{"compound": "SCl4", "space_group": "P-1", "method": "r²SCAN+D4", "density ρ [g cm⁻³]": 2.01, "ΔE vs. competing phases [meV atom⁻¹]": 42}
{"compound": "AgCdF₄", "space_group": "C2/m", "method": "r2SCAN", "density ρ [g cm⁻³]": 6.12, "ΔE vs. competing phases [meV atom⁻¹]": 24, "atomisation energy per atom [eV atom⁻¹]": 3.13}